Simulation summary

compound; space group; system; method; remark; result
indium zinc oxide (amorphous, 1 In per 2 Zn); -; "Zn atom (neighbours O at 1.90, 2.02 and 2.05 Å; H at 1.60 Å; nearest metal Zn at 2.92 Å; 1.6 Å from the defect) at interstitial H (charge -1; as H on metal; nearest metals Zn at 1.6 Å, In at 2.2 Å, Zn at 2.4 Å, In at 3.1 Å and Zn at 3.1 Å)"; DFT (r2SCAN); "not checked against measurements; a learned potential made the glass; usually not the lowest form at this charge; without the cell's charged background, about 0.2 eV higher per unit of positive charge; with the core hole its sign may differ"; "initial-state Zn 1s binding-energy shift (relative to its element's mean in the defect-free film) 0.28 eV; initial-state Zn 1s binding-energy shift (relative to the same atom without the defect) 0.55 eV"
Ga2O3; R-3c; (0001) surface, corundum-type structure, 17.9 Å slab, relaxed in the 1×1 cell, cut between atomic planes 0.60 Å apart, with Ga outermost on both sides, for the outermost Ga atom; DFT (r2SCAN); -; "outward displacement from the bulk site -0.70 Å; lateral displacement from the bulk site 0.00 Å; Bader charge 1.84 e; shortest Ga-O distance 1.776 Å"
fully OH-passivated Si(111) (one group on each first-layer atom); -; band of the Si-O stretch of OH bonded to Si (5 modes per cell) at the reacting site before the step O-H* + MoO2Cl2 → O-MoO2Cl* + HCl, supercell cross-section 1.2 nm²; rev-vdW-DF2; an idealized termination; mean length of the stretching bonds 1.688 Å
clean anatase TiO2(101) surface; -; Cl atom (bonded to Zr) of intact adsorbed ZrCl4, adsorbate coverage of 0.86 per nm²; r2SCAN+rVV10; -; "bond length Cl-Zr 2.35 Å; height above the adsorbate-free surface's top heavy atom 3.7 Å"
wurtzite AlN; P63mc; Hf on Al's site next to Sc on Al's site, charge -1, spin 1, about Cs symmetry, nucleus: N with 2 Al at 1.80 Å, 1 Hf at 2.05 Å and 1 Sc at 2.15 Å, 2.05 Å from the atom with the most spin; hybrid DFT (HSE06); -; net p spin on the atom (in its PAW sphere) 0.008 electrons
bare Pd(111) surface; -; "C atom (in C5H5; bonded to H and 2 C, and to Pd of the surface; one of 5 alike) of reacted MgCp2 (split into C5H5Mg (on Pd) and C5H5 (on Pd)), adsorbate coverage of 0.95 per nm²"; PBEsol ΔSCF on r2SCAN+rVV10 geometries; "its lab check passed, but had no case like this; other products may be lower"; core-level C 1s binding energy (from the Fermi level, calibrated to one measured line) 284.17 eV
interstitial carbon close to the interface of SiO2 with the (1-100) face of 4H-SiC; -; on the amorphous SiO2 side of interface 1 at 1.0 Å, 1 C + 1 O neighbours in the +2 state and 1 O in the -2 state; TASK; "one site in one model; shallow levels aren't counted; includes a wider rearrangement of the stack; its rebonding leaves an atom further out short of a bond"; "stable charge with the Fermi level at the VBM of 4H-SiC 1 e; stable charge with the Fermi level at the CBM of 4H-SiC -1 e"
aminated monoclinic HfO2(001) with 3.8 bridging NH2 and 3.8 bridging OH per nm²; -; band of the O-H stretch of hydrogen-bonded OH bonded to two Hf (one mode per cell) at the reacting site before the step N-H* + SiMe3(NMe2) → N-SiMe3* + HNMe2, supercell cross-section 1.1 nm²; r2SCAN+rVV10; not checked against measurements; infrared intensity (per cell, field normal to the surface) 1.5 km/mol
Ti3SiC2; P63/mmc; Pt migration by the interstitial mechanism; RPBE on r2SCAN geometries; not checked against measurements; "migration barrier (within the (001) plane) 0.19 eV; solution energy at the highest saddle (against bulk Pt) 0.22 eV"
zinc-blende InP; F-43m; O on P's site next to Sn on In's site, in its lowest form at each charge; DFT (r2SCAN); -; "relaxation volume (charge 0) -15.6 Å³; slope of the formation energy with tensile biaxial strain in the (001) plane (charge 0) 61 meV/%; slope of the formation energy with tensile strain under uniaxial stress along [110] (charge 0, minimum over orientations) -14 meV/%; slope of the formation energy with tensile strain under uniaxial stress along [110] (charge 0, maximum over orientations) 74 meV/%"
decomposition of CoH(PF3)4* to Co(PF3)4* + H* on the Co/Si termination of CoSi(100) in the presence of preadsorbed cobalt (20.5 atoms/nm²); -; cell cross-section 1.56 nm^2; r2SCAN+rVV10//rev-vdW-DF2; "the same calculation in rev-vdW-DF2 missed its lab check on clean surfaces' barriers; the energy of spin polarization is rev-vdW-DF2's; the slab's lower magnetic state isn't used"; energy of the transition state relative to the gas-phase reactant -1.04 eV
indium zinc oxide (amorphous, 5 In per 1 Zn); -; "O atom (bonded to 3 In and 1 Zn; 3.01 Å from the defect) at an O vacancy holding two H (charge 0; as two H on metals; the missing O was bonded to 2 In and 1 Zn; nearest metals Zn at 2.0 Å, In at 2.2 Å, In at 2.5 Å, Zn at 2.7 Å and In at 3.5 Å)"; HSE06 on r2SCAN geometries; "such values missed their lab check; a learned potential made the glass; includes a lasting rearrangement of the glass"; quadrupole coupling C_Q of ¹⁷O 3.99 MHz
acetic acid-induced Sn–O scission in Sn(OH)3-OSn(OH)3 (a cluster mimicking SnO2) in aqueous medium; -; plus 3 explicit H2O, etchant conc. 1 M, route beginning with attachment of the incoming group to the metal; ωB97M-V/SMD//B3LYP-D4; "this method missed its lab check; the metal has fewer neighbors than in many solids, so may react far more easily than its film; the metal may hold too few waters; ωB97M-V's barriers on metals are below measured ones; forms with a further bridge, which can be much lower, were left out"; Gibbs energy barrier at 25 °C (largest rise from the reactants or any minimum reached first, even off the path) 47.9 kJ/mol
amorphous 1:3:2 indium-gallium-zinc oxide; -; "Zn atom (bonded to 5 O; 3.53 Å from the defect) at an O vacancy (charge 0; the missing O was bonded to 2 Ga and 1 Zn; nearest metals Ga at 1.5 Å, Ga at 1.6 Å, Zn at 1.9 Å, Ga at 3.5 Å and Zn at 3.5 Å)"; HSE06 on r2SCAN geometries; "such values missed their lab check; a learned potential made the glass"; quadrupole coupling C_Q of ⁶⁷Zn -25.4 MHz
amorphous 3:1:1 indium-gallium-zinc oxide; -; "O atom (neighbours Ga at 1.90 Å (which has 5 O), In at 2.01 Å (4 O), In at 2.03 Å (5 O); 2.67 Å from the defect) at an O vacancy (charge 0; the missing O was bonded to 4 In; nearest metals In at 1.9 Å, In at 2.3 Å, In at 2.6 Å, In at 2.6 Å and In at 2.8 Å)"; HSE06 ΔSCF on r2SCAN geometries; "not checked against measurements; a learned potential made the glass; it may ionize in a larger cell"; core-level O 1s binding-energy shift (relative to its element's mean in the defect-free film) -0.13 eV
C6H6 on a C54 TiSi2(131) surface terminated by both Si and Ti atoms (indexed with a < b < c); -; -; optB88-vdW//rev-vdW-DF2; the same calculation in rev-vdW-DF2 missed its lab check; "adsorption energy (negative if bound) -1.42 eV; formation energy (against CH4(g) and H2(g)) 4.86 eV"
Sc at the Σ5 (210)[001] symmetric tilt grain boundary in bcc Mo; -; 1.13 solute atoms per nm²; DFT (r2SCAN); this method missed its lab check; segregation energy from its most stable site in bulk Mo (negative if bound) (most stable site) -0.61 eV
reaction Ru(tmm)(CO)3* → Ru(CO)3* + tmm* on Ru(10-15) precovered with 2.4 tmm per nm²; -; 1.69 nm² cell, tmm: trimethylenemethane; harmonic transition-state theory on r2SCAN+rVV10//rev-vdW-DF2; "the same calculation in rev-vdW-DF2 missed its lab check on clean surfaces' barriers; a ligand is bound by another atom than usual; the barrier may be far too high, as the path may not begin at the reactant's lowest pose; may be too fast, as any rise to the separated fragments isn't counted"; "log10 of the forward rate constant in s⁻¹ (200 °C) 8.5; log10 of the forward rate constant in s⁻¹ (300 °C) 9.6; log10 of the forward rate constant in s⁻¹ (400 °C) 10.4"
cubic boron nitride; -; Mn_B defect, spin magnetic moments of 3 and 4 μB in charge states +1 and 0, respectively, metastable in charge state +1; hybrid DFT (HSE06); -; "transition level above valence band (+1/0) 1.57 eV; transition level below conduction band (+1/0) 4.22 eV"
CH2CCH surface species on a NiAl(100) slab with aluminum termination; -; -; rev-vdW-DF2; -; "net Bader charge on the adsorbate -2.30 e; work function change on adsorption (one adsorbate per 1.0 nm²) -0.12 eV; highest harmonic wavenumber of the adsorbate 3050 cm-1"
wet-chemical oxidation of the Ge–Ge bond in the germanium model Ge(GeH3)2(OH)-GeH3 with aqueous H2O2 as the oxidant; -; oxidation by a one-step mechanism, 1 mol dm⁻³ etchant, 3 explicit water molecules added; B3LYP-D4/C-PCM; "this method missed its lab check; ωB97M-V's barriers for Ge and SiGe are far above those from measured etch rates"; Gibbs energy rise at 25 °C (between the two points that set ωB97M-V's barrier) 139.8 kJ/mol
tungsten cluster (n = 6) on a bare alpha-phase MoO3(010) substrate; -; lowest-energy geometry found, no chemical reaction with the support; r2SCAN+rVV10; "this method missed its lab check; an atom lies within the surface; may include a change of the surface itself; rests on an intact structure that is metastable against reacting with the surface"; energy to detach one atom as an isolated adatom -1.39 eV
Zr2Al2O7 in non-crystalline form; -; reaction Al-O + HCl → Al-Cl + H-O of one molecule with one Al-O bond, single site picked for low TS energy, d(Al–O) = 1.74 Å, attacked Al coordination 4 O, leaving O coordination 2 Al + 1 Zr, angles to the bond at that O = 115°, 129°; PBE0-D3(BJ) on r2SCAN+rVV10 geometries; a learned potential made the glass; calculated gap of the cell at Γ (before the molecule comes) 5.81 eV
elementary step Rh(CH2CHCHCH2)* + O* → Rh(CH2CHCHCH)* + OH* on Rh(100); -; -; rev-vdW-DF2; this method puts whole depositions too far uphill; reaction energy (each species adsorbed separately) -0.08 eV